First-principles data

| compound | symmetry | method | remark | enthalpy of mixing ΔH_mix from the Cm end members Ti₄CoAl₃ and Ti₄RhAl₃ [meV per atom] |
|---|---|---|---|---|
| Ti₈CoRhAl₆ | No. 1 | DFT (r2SCAN) | doubtful: it includes the strain energy of another functional's geometry | 1.366 |